Relaxed structures from a DFT study of these cases:
- an O vacancy with added F near the interface of amorphous Al2O3 on β-Ga2O3(-201)
- an O vacancy near the interface of amorphous Al2O3 on β-Ga2O3(-201)

They can include metastable forms and reference structures, such as a clean host or a free molecule. Learned potentials proposed many of the starting structures, and made any amorphous part.

A periodic cell (Al48FGa60O161, net moment 1 μB), relaxed in r2SCAN:
270
Lattice="10.5862 0 0 0.3246 10.5813 0 0 0 25.3893" pbc="T T T"
Al 0.465 9.928 0.023
Ga 5.977 8.674 0.121
Ga 3.689 6.651 0.206
Ga 9.884 2.246 0.338
Ga 7.833 0.135 0.41
Ga 1.695 4.232 0.432
O 3.386 4.849 0.806
O 5.457 6.936 0.781
O 7.608 9.07 1.039
O 0.989 2.668 1.074
O 6.22 4.01 1.14
O 0.403 5.51 1.066
O 4.77 9.943 1.093
O 9.593 0.46 1.175
O 3.885 1.904 1.222
O 8.395 6.127 1.158
O 6.658 1.421 1.257
O 2.619 7.682 1.273
O 10.492 8.486 1.308
O 1.85 10.421 1.298
O 8.829 3.37 1.41
Ga 6.468 5.872 2.01
Ga 4.348 3.754 2.067
Ga 2.083 1.596 2.209
Ga 1.051 7.173 2.235
Ga 8.7 8.012 2.18
Ga 3.219 9.267 2.151
Ga 5.075 0.783 2.404
Ga 7.283 2.88 2.465
Ga 9.398 4.933 2.471
Ga 10.847 10.103 2.624
O 4.95 5.297 3.115
O 2.773 3.201 3.154
O 7.135 7.348 3.163
O 3.316 0.377 3.272
O 5.511 2.525 3.308
O 7.677 4.619 3.341
O 9.903 6.707 3.257
O 2.082 6.025 3.429
O 4.297 8.183 3.421
O 1.51 8.823 3.388
O 0.64 1.069 3.476
O 9.271 9.429 3.473
O 6.454 10.254 3.518
O 8.329 1.75 3.611
O 10.53 3.922 3.578
Ga 3.8 6.482 3.953
Ga 5.997 8.527 4.01
Ga 10.021 2.252 4.15
Ga 1.674 4.348 4.073
Ga 7.797 0.086 4.161
Ga 3.16 0.544 5.118
Ga 9.756 6.886 5.125
Ga 5.362 2.684 5.155
Ga 7.574 4.729 5.183
Ga 1.43 8.942 5.222
O 4.866 0.992 5.666
O 7.068 3.055 5.747
O 9.252 5.22 5.739
O 3.101 9.444 5.745
O 0.844 7.297 5.751
O 2.055 1.741 5.95
O 4.204 3.855 5.923
O 1.487 4.5 5.941
O 6.382 5.915 5.889
O 3.672 6.619 5.868
O 5.922 8.722 5.931
O 10.853 10.194 5.932
O 7.675 0.189 6.032
O 9.863 2.388 6
O 8.615 8.058 6.011
Ga 4.833 5.369 6.942
Ga 7.039 7.379 6.878
Ga 4.106 8.352 6.947
Ga 9.354 9.605 6.907
Ga 6.189 10.552 6.896
Ga 0.526 1.16 6.989
Ga 8.109 2.028 7.022
Ga 2.679 3.261 6.979
Ga 10.29 4.153 6.988
Ga 1.897 6.239 6.959
O 9.322 0.759 7.99
O 6.542 1.42 7.998
O 0.92 2.908 7.997
O 8.731 3.572 8.022
O 3.106 5.027 7.989
O 0.341 5.675 8.008
O 5.305 7.125 7.961
O 2.537 7.786 7.964
O 4.75 9.897 7.977
O 1.557 0.067 8.211
O 3.733 2.187 8.198
O 5.895 4.315 8.201
O 8.062 6.443 8.214
O 10.263 8.552 8.22
F 7.447 9.247 8.157
Ga 3.253 0.505 8.772
Ga 5.411 2.642 8.797
Ga 7.574 4.764 8.812
Ga 9.768 6.866 8.791
Ga 1.391 8.967 8.783
Ga 9.192 0.928 9.849
Ga 5.163 7.268 9.83
Ga 0.788 3.055 9.858
Ga 2.979 5.163 9.86
Ga 7.346 9.376 10.094
O 0.302 1.365 10.404
O 2.491 3.478 10.405
O 4.674 5.602 10.43
O 6.862 7.668 10.428
O 9.065 9.816 10.42
O 5.831 0.034 10.635
O 3.113 0.652 10.632
O 8.026 2.118 10.629
O 10.212 4.249 10.632
O 4.009 8.461 10.614
O 1.258 9.1 10.642
O 5.288 2.79 10.662
O 7.469 4.9 10.681
O 1.826 6.352 10.664
O 9.664 7.002 10.662
Ga 1.345 0.296 11.631
Ga 6.47 1.569 11.681
Ga 3.522 2.429 11.669
Ga 8.667 3.66 11.654
Ga 5.69 4.546 11.711
Ga 0.26 5.772 11.681
Ga 7.896 6.62 11.73
Ga 2.462 7.881 11.66
Ga 10.105 8.736 11.684
Ga 4.613 10.007 11.657
O 1.977 1.822 12.644
O 8.51 8.2 12.646
O 10.708 10.295 12.643
O 4.72 1.19 12.73
O 6.924 3.303 12.743
O 4.123 3.973 12.672
O 6.323 6.072 12.72
O 2.874 9.621 12.675
O 7.516 0.45 12.832
O 9.707 2.59 12.837
O 9.118 5.426 12.78
O 0.682 7.543 12.794
O 5.686 8.922 12.829
O 1.294 4.692 12.856
O 3.461 6.861 12.951
Ga 9.214 0.909 13.354
Ga 0.815 3.015 13.398
Ga 7.363 9.363 13.443
Ga 2.961 5.166 13.464
Ga 5.159 7.283 13.47
Al 2.786 9.742 14.447
Al 4.66 1.22 14.533
Al 6.881 3.39 14.543
Al 9.136 5.503 14.604
Al 0.561 7.648 14.61
O 4.447 10.157 14.944
O 6.293 1.766 15.001
O 8.54 3.883 15.077
O 0.185 5.979 15.121
O 1.291 0.259 15.15
O 9.079 0.99 15.19
O 0.733 2.931 15.226
O 5.661 4.539 15.214
O 2.162 8.244 15.166
O 2.877 5.061 15.272
O 8.009 6.689 15.316
O 5.33 7.384 15.317
O 7.26 9.5 15.272
O 3.519 2.319 15.363
O 9.981 8.763 15.4
Al 6.43 6.08 15.925
Al 1.849 1.728 16.018
Al 7.301 0.687 16.125
Al 4.059 3.907 16.102
Al 9.635 2.743 16.216
Al 5.555 9.061 16.175
Al 10.497 10.364 16.175
Al 1.353 5.16 16.449
Al 8.457 8.301 16.435
Al 2.336 8.316 16.974
O 5.635 0.139 17.062
O 0.103 1.385 17.128
O 7.967 2.268 17.063
O 10.47 4.183 17.189
O 8.718 10.21 17.242
O 1.499 6.787 17.345
O 6.744 8.084 17.342
O 3.944 9.055 17.264
O 2.641 4.172 17.433
O 6.929 5.251 17.395
O 1.034 9.466 17.453
O 2.599 1.044 17.552
O 5.09 3.515 17.666
O 9.306 7.192 17.705
Al 4.086 0.148 17.921
Al 6.969 3.405 18.094
Al 1.07 0.434 18.291
Al 8.209 5.94 18.366
Al 3.805 4.111 18.725
Al 0.323 7.417 18.691
Al 7.791 0.532 18.826
Al 10.212 4.099 18.922
O 8.458 4.251 18.99
Al 6.622 8.266 19.117
O 6.622 1.907 19.166
O 10.7 5.741 19.555
O 2.101 7.902 19.619
O 4.364 0.438 19.668
O 4.171 5.558 19.658
O 7.479 6.801 19.723
O 4.919 8.335 19.712
O 7.541 9.627 19.711
O 9.145 0.682 19.889
O 0.463 2.865 19.856
O 10.297 8.58 19.922
O 1.167 0.165 19.958
O 3.484 2.931 20
Al 3.604 7.171 20.114
Al 5.211 2.058 20.276
Al 1.937 3.059 20.819
Al 4.41 9.707 20.797
Al 10.528 1.267 20.904
Al 1.228 9.096 20.85
Al 9.055 9.597 20.868
O 5.813 3.713 20.961
Al 5.029 5.292 21.335
Al 0.327 5.814 21.303
Al 7.987 6.488 21.395
O 1.665 4.651 21.666
O 9.242 5.231 21.834
O 4.087 6.853 21.799
O 2.912 9.416 21.767
O 8.644 8.025 21.925
O 10.6 10.231 21.921
O 5.397 1.466 21.971
O 1.572 1.813 21.953
O 0.905 7.319 21.996
O 6.407 6.23 22.075
O 5.544 9.307 22.083
O 9.498 2.202 22.233
O 8.144 10.544 22.314
Al 6.161 0.06 22.742
Al 5.609 3.127 22.755
O 4.291 4.399 22.761
Al 5.484 7.633 22.825
Al 8.894 3.728 22.892
Al 9.26 0.639 23.213
Al 2.65 4.749 23.166
O 7.195 3.694 23.48
Al 3.103 9.397 23.557
Al 1.74 1.707 23.676
Al 0.98 7.36 23.73
Al 8.627 8.279 23.674
O 6.919 7.952 23.991
O 3.058 0.519 24.095
O 2.065 3.394 24.145
O 2.19 6.12 24.209
O 9.867 7.031 24.237
O 4.269 8.145 24.185
O 1.525 8.941 24.258
O 0.239 1.016 24.354
O 5.276 2.407 24.399
O 9.755 4.136 24.404
O 9.412 9.717 24.401
O 6.206 10.488 24.498
O 8.262 1.663 24.671
Al 4.494 0.961 25.135
Al 6.824 2.873 25.134
Al 9.586 5.647 25.292

A periodic cell (Al48FGa60O161, charge +1), relaxed in r2SCAN:
270
Lattice="10.5862 0 0 0.3246 10.5813 0 0 0 25.3893" pbc="T T T"
Al 0.465 9.936 0.023
Ga 5.979 8.676 0.124
Ga 3.689 6.657 0.205
Ga 9.885 2.254 0.339
Ga 7.833 0.136 0.414
Ga 1.694 4.241 0.426
O 3.382 4.857 0.824
O 5.455 6.941 0.798
O 0.989 2.681 1.087
O 0.397 5.515 1.083
O 7.605 9.076 1.058
O 4.771 9.942 1.11
O 9.595 0.464 1.185
O 3.885 1.908 1.23
O 6.221 4.013 1.15
O 8.392 6.131 1.173
O 6.657 1.417 1.277
O 2.623 7.681 1.29
O 10.49 8.486 1.323
O 1.851 10.425 1.308
O 8.838 3.37 1.432
Ga 6.469 5.875 2.016
Ga 4.348 3.756 2.07
Ga 2.083 1.6 2.21
Ga 1.05 7.174 2.237
Ga 8.7 8.015 2.185
Ga 3.221 9.271 2.153
Ga 5.079 0.785 2.404
Ga 7.284 2.881 2.468
Ga 9.401 4.934 2.475
Ga 10.848 10.105 2.625
O 4.952 5.298 3.129
O 2.778 3.199 3.172
O 7.138 7.349 3.182
O 3.318 0.381 3.28
O 5.511 2.529 3.317
O 9.9 6.71 3.271
O 7.678 4.621 3.351
O 2.078 6.03 3.443
O 4.297 8.188 3.438
O 1.509 8.828 3.397
O 0.642 1.07 3.487
O 9.274 9.43 3.488
O 6.452 10.26 3.535
O 8.325 1.754 3.628
O 10.527 3.929 3.596
Ga 3.798 6.486 3.949
Ga 5.998 8.533 4.009
Ga 10.021 2.254 4.146
Ga 1.674 4.349 4.072
Ga 7.799 0.087 4.16
Ga 3.162 0.549 5.119
Ga 9.758 6.89 5.13
Ga 5.363 2.686 5.157
Ga 7.574 4.731 5.186
Ga 1.431 8.947 5.225
O 4.865 0.997 5.673
O 9.249 5.227 5.746
O 7.066 3.06 5.753
O 0.843 7.304 5.757
O 3.101 9.451 5.75
O 4.208 3.857 5.929
O 1.49 4.503 5.942
O 6.386 5.917 5.897
O 3.675 6.622 5.868
O 5.926 8.723 5.934
O 10.854 10.196 5.939
O 7.676 0.187 6.035
O 2.058 1.744 5.954
O 9.864 2.391 6.001
O 8.617 8.059 6.019
Ga 4.834 5.372 6.944
Ga 7.039 7.383 6.883
Ga 4.108 8.355 6.943
Ga 9.354 9.609 6.911
Ga 6.192 10.554 6.894
Ga 0.528 1.164 6.99
Ga 8.111 2.032 7.02
Ga 2.68 3.265 6.981
Ga 10.292 4.155 6.985
Ga 1.899 6.242 6.956
O 9.321 0.763 7.987
O 6.543 1.424 7.991
O 0.92 2.913 7.995
O 8.731 3.577 8.016
O 3.108 5.033 7.987
O 0.341 5.68 8.002
O 5.306 7.131 7.959
O 2.537 7.79 7.958
O 4.752 9.901 7.97
O 1.562 0.068 8.203
O 3.738 2.188 8.192
O 5.899 4.316 8.196
O 8.066 6.443 8.209
O 10.267 8.553 8.213
F 7.447 9.249 8.153
Ga 3.256 0.507 8.768
Ga 5.413 2.644 8.794
Ga 7.576 4.767 8.809
Ga 9.769 6.869 8.787
Ga 1.393 8.971 8.778
Ga 5.164 7.273 9.832
Ga 9.193 0.933 9.85
Ga 0.789 3.059 9.859
Ga 2.981 5.167 9.861
Ga 7.348 9.38 10.106
O 0.307 1.365 10.386
O 2.496 3.479 10.388
O 4.678 5.603 10.414
O 6.867 7.67 10.409
O 9.07 9.816 10.399
O 5.831 0.04 10.62
O 3.116 0.654 10.621
O 8.025 2.126 10.613
O 10.211 4.256 10.618
O 1.826 6.36 10.649
O 9.667 7.005 10.649
O 4.008 8.469 10.599
O 1.26 9.102 10.631
O 5.291 2.792 10.651
O 7.472 4.904 10.669
Ga 1.346 0.301 11.627
Ga 6.471 1.575 11.678
Ga 3.524 2.434 11.664
Ga 8.669 3.665 11.651
Ga 5.691 4.551 11.706
Ga 0.261 5.778 11.678
Ga 7.896 6.624 11.724
Ga 2.462 7.886 11.656
Ga 10.106 8.741 11.678
Ga 4.614 10.013 11.655
O 1.975 1.83 12.625
O 8.505 8.21 12.622
O 10.706 10.302 12.623
O 4.721 1.194 12.718
O 6.926 3.308 12.731
O 4.121 3.982 12.653
O 6.321 6.081 12.7
O 2.874 9.626 12.664
O 7.523 0.449 12.811
O 9.713 2.588 12.817
O 1.3 4.692 12.838
O 9.12 5.432 12.766
O 0.682 7.547 12.783
O 5.693 8.922 12.808
O 3.466 6.862 12.934
Ga 9.216 0.913 13.352
Ga 0.816 3.02 13.395
Ga 7.364 9.369 13.443
Ga 2.962 5.171 13.461
Ga 5.16 7.289 13.467
Al 2.787 9.746 14.442
Al 4.662 1.222 14.529
Al 6.885 3.393 14.54
Al 9.138 5.508 14.599
Al 0.563 7.652 14.608
O 4.451 10.157 14.927
O 6.297 1.766 14.984
O 1.293 0.267 15.136
O 8.547 3.885 15.058
O 0.189 5.982 15.107
O 9.08 0.991 15.182
O 0.734 2.936 15.218
O 5.664 4.545 15.202
O 2.165 8.247 15.158
O 2.879 5.065 15.265
O 8.009 6.695 15.302
O 5.333 7.389 15.307
O 7.261 9.505 15.265
O 3.52 2.323 15.352
O 9.98 8.768 15.391
Al 6.433 6.085 15.921
Al 1.85 1.732 16.014
Al 7.299 0.696 16.125
Al 4.061 3.91 16.099
Al 9.636 2.75 16.213
Al 5.554 9.066 16.172
Al 10.496 10.368 16.173
Al 1.355 5.164 16.448
Al 8.458 8.306 16.434
O 7.963 2.28 17.045
Al 2.337 8.321 16.97
O 5.632 0.147 17.051
O 0.104 1.391 17.12
O 10.47 4.188 17.184
O 8.716 10.216 17.239
O 1.497 6.792 17.339
O 6.742 8.088 17.337
O 3.946 9.061 17.256
O 2.644 4.177 17.426
O 6.935 5.254 17.386
O 1.036 9.474 17.445
O 2.6 1.048 17.547
O 5.092 3.521 17.659
O 9.306 7.196 17.7
Al 4.087 0.154 17.92
Al 6.97 3.408 18.089
Al 1.071 0.44 18.287
Al 8.212 5.94 18.363
Al 3.806 4.113 18.722
Al 0.323 7.417 18.691
Al 7.787 0.528 18.831
Al 10.212 4.099 18.918
O 8.459 4.25 18.986
Al 6.62 8.263 19.115
O 6.622 1.908 19.159
O 10.698 5.742 19.553
O 2.1 7.903 19.618
O 4.366 0.438 19.668
O 4.171 5.558 19.66
O 7.479 6.799 19.72
O 4.918 8.334 19.715
O 7.538 9.624 19.713
O 9.139 0.681 19.897
O 0.462 2.864 19.854
O 10.297 8.58 19.922
O 1.164 0.168 19.955
O 3.486 2.932 19.997
Al 3.602 7.17 20.116
Al 5.213 2.059 20.276
Al 1.939 3.059 20.815
Al 1.229 9.099 20.846
Al 4.409 9.707 20.797
Al 10.527 1.268 20.904
Al 9.055 9.594 20.869
O 5.814 3.713 20.965
Al 5.029 5.292 21.335
Al 0.327 5.813 21.302
Al 7.986 6.486 21.393
O 1.664 4.65 21.666
O 9.243 5.231 21.84
O 4.084 6.853 21.804
O 2.91 9.418 21.769
O 8.644 8.023 21.925
O 10.6 10.232 21.926
O 5.399 1.466 21.975
O 1.572 1.815 21.953
O 0.906 7.315 22
O 6.407 6.232 22.077
O 5.535 9.309 22.095
O 9.497 2.203 22.242
O 8.143 10.537 22.327
Al 6.158 0.06 22.748
Al 5.609 3.129 22.754
O 4.293 4.402 22.766
Al 5.482 7.631 22.826
Al 8.895 3.732 22.896
Al 9.262 0.638 23.212
Al 2.65 4.751 23.163
O 7.196 3.698 23.486
Al 3.103 9.396 23.556
Al 1.74 1.709 23.674
Al 0.977 7.36 23.732
Al 8.625 8.286 23.671
O 6.918 7.954 23.999
O 3.056 0.518 24.102
O 2.065 3.396 24.148
O 2.184 6.114 24.223
O 9.865 7.037 24.246
O 4.265 8.139 24.197
O 1.526 8.94 24.268
O 0.239 1.021 24.363
O 5.274 2.412 24.405
O 9.751 4.137 24.421
O 9.41 9.722 24.413
O 6.204 10.491 24.51
O 8.259 1.67 24.688
Al 4.49 0.968 25.135
Al 6.823 2.881 25.131
Al 9.582 5.655 25.299

A periodic cell (Al48FGa60O161, charge +1), relaxed in HSE06:
270
Lattice="10.5862 0 0 0.3246 10.5813 0 0 0 25.3893" pbc="T T T"
Al 0.467 9.936 0.013
Ga 5.978 8.679 0.108
Ga 3.683 6.658 0.197
Ga 9.881 2.252 0.336
Ga 7.838 0.138 0.41
Ga 1.69 4.24 0.413
O 3.376 4.856 0.809
O 5.453 6.942 0.776
O 7.606 9.076 1.038
O 0.99 2.677 1.069
O 6.221 4.008 1.141
O 0.396 5.514 1.071
O 4.77 9.943 1.103
O 9.597 0.461 1.173
O 3.887 1.905 1.223
O 8.395 6.129 1.169
O 6.656 1.417 1.266
O 2.624 7.679 1.29
O 10.489 8.485 1.322
O 1.848 10.422 1.305
O 8.839 3.368 1.431
Ga 6.462 5.88 1.998
Ga 4.343 3.758 2.057
Ga 3.22 9.272 2.142
Ga 2.077 1.601 2.203
Ga 1.047 7.177 2.233
Ga 8.697 8.019 2.176
Ga 5.075 0.787 2.393
Ga 7.28 2.884 2.457
Ga 9.394 4.935 2.468
Ga 10.847 10.103 2.615
O 4.944 5.305 3.105
O 2.769 3.206 3.153
O 7.128 7.356 3.159
O 3.313 0.384 3.274
O 5.508 2.53 3.31
O 7.675 4.619 3.347
O 9.896 6.71 3.268
O 2.076 6.03 3.439
O 4.295 8.187 3.432
O 1.501 8.828 3.393
O 0.63 1.075 3.47
O 9.265 9.439 3.47
O 6.449 10.261 3.527
O 8.32 1.756 3.623
O 10.524 3.929 3.588
Ga 3.795 6.487 3.94
Ga 5.995 8.536 3.999
Ga 10.014 2.256 4.139
Ga 1.668 4.35 4.062
Ga 7.793 0.091 4.154
Ga 3.167 0.538 5.114
Ga 9.764 6.878 5.128
Ga 5.368 2.677 5.151
Ga 7.579 4.721 5.181
Ga 1.434 8.938 5.221
O 4.868 0.99 5.663
O 7.069 3.052 5.746
O 9.252 5.217 5.738
O 0.848 7.296 5.749
O 3.104 9.441 5.74
O 4.217 3.842 5.936
O 1.497 4.493 5.935
O 6.395 5.901 5.905
O 3.682 6.612 5.861
O 5.933 8.712 5.926
O 10.862 10.183 5.944
O 7.677 0.175 6.029
O 2.066 1.728 5.959
O 9.868 2.382 5.996
O 8.625 8.046 6.024
Ga 4.836 5.364 6.941
Ga 7.041 7.373 6.876
Ga 4.109 8.347 6.939
Ga 9.358 9.602 6.905
Ga 6.191 10.55 6.888
Ga 0.53 1.157 6.986
Ga 8.112 2.027 7.019
Ga 2.682 3.256 6.976
Ga 10.293 4.148 6.983
Ga 1.9 6.234 6.953
O 2.533 7.789 7.945
O 9.319 0.758 7.985
O 6.537 1.425 7.977
O 0.92 2.908 7.992
O 8.727 3.576 8.005
O 3.107 5.029 7.986
O 0.336 5.679 7.989
O 5.305 7.127 7.957
O 4.746 9.902 7.953
O 1.563 0.06 8.204
O 3.738 2.181 8.194
O 5.9 4.309 8.199
O 8.067 6.436 8.209
O 10.269 8.546 8.213
F 7.442 9.248 8.163
Ga 3.255 0.502 8.765
Ga 5.412 2.639 8.792
Ga 7.576 4.762 8.807
Ga 9.769 6.865 8.784
Ga 1.393 8.965 8.776
Ga 9.2 0.917 9.85
Ga 5.172 7.258 9.832
Ga 0.798 3.044 9.859
Ga 2.989 5.152 9.862
Ga 7.358 9.362 10.115
O 0.313 1.352 10.381
O 2.502 3.466 10.385
O 4.685 5.59 10.41
O 6.872 7.655 10.41
O 9.077 9.804 10.4
O 5.843 0.019 10.638
O 3.125 0.636 10.62
O 8.036 2.105 10.623
O 10.223 4.236 10.628
O 9.678 6.99 10.648
O 4.021 8.448 10.612
O 1.27 9.085 10.63
O 5.299 2.775 10.65
O 7.482 4.887 10.669
O 1.839 6.34 10.664
Ga 1.352 0.288 11.626
Ga 6.476 1.561 11.683
Ga 3.53 2.421 11.666
Ga 8.675 3.649 11.65
Ga 5.697 4.538 11.708
Ga 0.267 5.763 11.68
Ga 7.902 6.61 11.728
Ga 2.47 7.871 11.66
Ga 10.113 8.728 11.681
Ga 4.62 9.999 11.659
O 1.975 1.822 12.614
O 4.121 3.975 12.643
O 8.503 8.205 12.612
O 10.707 10.296 12.614
O 4.723 1.186 12.723
O 6.929 3.297 12.734
O 6.322 6.072 12.693
O 2.878 9.615 12.667
O 7.528 0.438 12.82
O 9.716 2.576 12.821
O 1.302 4.68 12.846
O 9.126 5.424 12.769
O 0.683 7.54 12.789
O 5.697 8.912 12.818
O 3.471 6.849 12.944
Ga 9.22 0.902 13.354
Ga 0.818 3.007 13.394
Ga 7.366 9.359 13.446
Ga 2.964 5.158 13.462
Ga 5.166 7.277 13.469
Al 2.793 9.733 14.443
Al 4.667 1.211 14.535
Al 6.892 3.381 14.544
Al 9.147 5.497 14.601
Al 0.564 7.645 14.613
O 4.453 10.147 14.928
O 6.301 1.756 14.987
O 1.297 0.25 15.136
O 8.554 3.877 15.059
O 0.195 5.975 15.111
O 9.085 0.977 15.183
O 0.736 2.909 15.214
O 5.672 4.532 15.207
O 2.164 8.24 15.161
O 2.881 5.043 15.263
O 8.019 6.682 15.305
O 5.349 7.377 15.307
O 7.269 9.494 15.268
O 3.526 2.31 15.362
O 9.983 8.759 15.398
Al 6.444 6.072 15.918
Al 1.852 1.713 16.011
Al 7.306 0.686 16.125
Al 4.064 3.899 16.108
Al 9.645 2.737 16.21
Al 5.564 9.055 16.174
Al 10.499 10.36 16.174
Al 8.46 8.299 16.438
Al 1.369 5.161 16.453
O 5.634 0.134 17.047
O 7.969 2.275 17.039
Al 2.337 8.318 16.972
O 0.108 1.377 17.117
O 10.49 4.173 17.18
O 8.716 10.214 17.242
O 1.499 6.791 17.34
O 6.751 8.082 17.339
O 3.949 9.05 17.252
O 2.664 4.189 17.431
O 6.937 5.25 17.386
O 1.037 9.467 17.445
O 2.601 1.033 17.543
O 5.099 3.522 17.666
O 9.308 7.192 17.703
Al 4.089 0.14 17.912
Al 6.978 3.404 18.08
Al 1.074 0.431 18.283
Al 8.211 5.94 18.36
Al 3.819 4.117 18.73
Al 0.325 7.411 18.69
Al 7.788 0.521 18.832
Al 10.216 4.098 18.911
O 8.465 4.25 18.969
Al 6.627 8.259 19.114
O 6.628 1.906 19.153
O 10.695 5.739 19.551
O 2.107 7.902 19.614
O 4.367 0.436 19.659
O 4.174 5.56 19.668
O 7.479 6.795 19.719
O 4.923 8.335 19.71
O 7.544 9.618 19.711
O 9.134 0.674 19.901
O 0.456 2.864 19.852
O 10.306 8.578 19.918
O 1.159 0.169 19.95
O 3.484 2.932 19.994
Al 3.607 7.173 20.119
Al 5.216 2.058 20.268
Al 1.934 3.057 20.808
Al 1.233 9.1 20.834
Al 4.412 9.707 20.789
Al 10.523 1.266 20.901
Al 9.062 9.59 20.864
O 5.806 3.71 20.962
Al 5.028 5.292 21.337
Al 0.322 5.807 21.298
Al 7.986 6.482 21.391
O 1.661 4.647 21.657
O 9.239 5.224 21.836
O 4.09 6.855 21.802
O 2.912 9.416 21.757
O 1.564 1.816 21.946
O 8.65 8.016 21.914
O 10.6 10.229 21.919
O 5.411 1.464 21.964
O 0.906 7.304 21.995
O 6.407 6.232 22.072
O 5.532 9.314 22.087
O 9.491 2.197 22.242
O 8.146 10.518 22.334
Al 6.159 0.058 22.744
Al 5.606 3.125 22.746
O 4.288 4.4 22.76
Al 5.484 7.636 22.815
Al 8.889 3.725 22.896
Al 9.265 0.633 23.207
Al 2.646 4.751 23.152
O 7.19 3.686 23.479
Al 3.105 9.397 23.544
Al 1.733 1.711 23.665
Al 0.976 7.36 23.723
Al 8.626 8.297 23.654
O 6.92 7.965 23.981
O 3.05 0.52 24.091
O 2.054 3.4 24.135
O 2.186 6.116 24.212
O 9.863 7.041 24.238
O 4.265 8.143 24.185
O 1.529 8.938 24.259
O 0.237 1.02 24.357
O 5.27 2.407 24.395
O 9.737 4.142 24.417
O 9.416 9.722 24.407
O 6.194 10.49 24.5
O 8.259 1.669 24.685
Al 4.486 0.966 25.125
Al 6.817 2.87 25.122
Al 9.582 5.66 25.291
